Computed values

ωB97M-V//r²SCAN+rVV10 run on hydroxylated (-111) surface of monoclinic HfO2 with terminal and bridging OH coverages of 2.3 and 2.3 nm⁻², respectively, reaction O-H* + Ru(EtCp)2 → O-Ru(EtCp)* + EtCpH (Ru(EtCp)2 = bis(ethylcyclopentadienyl)ruthenium), in-plane cell area 1.31 nm² (remark: r2SCAN+rVV10 missed its lab check on barriers) finished: activation barrier relative to the adsorbed state = 2.48 eV, E_TS relative to the separated reactants = 1.28 eV
r²SCAN+rVV10 run on pristine TiN(100), reaction [C4H9S]* + Mo(CO)6 → [C4H9S]Mo(CO)5* + CO at a full inhibitor layer of butanethiol (bound by BuSH → C4H9S* + ½ H2; 5.6 per nm²), in-plane cell area 1.78 nm² (remark: not checked against measurements; from a constrained structure, not a true saddle; its electronic state is in doubt; the reference layer relaxed to a lower form) finished: activation barrier relative to the adsorbed state = 5.04 eV